First-principles data

defect complex of an oxygen vacancy and an added hydrogen atom near the a-HfO$_{2}$/a-In$_{2}$O$_{3}$ heterointerface, 0.0 Å into the a-HfO$_{2}$ from interface 1 by hybrid DFT (HSE06) (remark: one site in one model; one charge is only metastable; the glass itself may hold the carrier; the passivant doesn't stay bonded at the defect; includes a wider rearrangement of the stack; its depth differs with its charge; this method missed its lab check) → (+3/+1) charge transition level above the a-In$_{2}$O$_{3}$ VBM 2.98 eV